DFT results

Compound	Space group	Case	Functional	Result
delafossite CuInO2	R-3m	+1.12% shear strain between [0001] and [11-20]	r²SCAN+rVV10	energy relative to the unstrained cell 0.093 meV/atom; shear stress 0.197 GPa
Rb₃ErV₂O₈	P3̄m1	lattice fixed to that of K₃ErV₂O₈	r²SCAN+SOC	net magnetic moment 0.21 μB per atom